PBEsol ΔSCF on r2SCAN+rVV10 geometries gives a surface Hf atom (bonded to 5 O and F, and to O of the adsorbate; 3.9 Å below the adsorbate-free surface's top heavy atom; one of 2 alike) beside adsorbed atomic O on a-HfO2 (6.7 F/nm²) (coverage 0.84 per nm²) (remark: its lab check passed, but had no case like this; one small patch, and a learned potential made the glass; the surface is metastable, as it has a lower form; a bond of the surface opens; less sure for a transition metal in a compound) a Hf 4f7/2 chemical shift referenced to the substrate's own Hf 4f7/2 line of 0.45 eV.